At the ωB97X-D3(BJ) level, the product complex of the gas-phase silylation Ru(Me-amd)2(CO)2 + SiH2Cl2 → Ru(Me-amd)(SiHCl2)(CO)2 + HMe-amd (singlet; HMe-amd: N,N'-dimethylacetamidine, Me-amd: N,N'-dimethylacetamidinate) shows a H-N distance (bond that the reaction forms) of 1.01 Å and a H-N Mayer bond order (bond that the reaction forms) of 0.92. At the ωB97X-D3(BJ) level, the RC for the gas-phase protolysis Zr(N(CH3)2)4 + CH3OH → Zr(N(CH3)2)3(CH3O) + HN(CH3)2 (spin multiplicity 1) shows a H-N distance (bond that the reaction forms) of 2.58 Å and a H-N Mayer bond order (bond that the reaction forms) of 0.00.